Te2S (space group C2); PBE+D3(BJ) (remark: doubtful: the cell and its end members may not have kept one structure); mixing energy relative to S and Te in the P3121 structure: -0.269 meV atom⁻¹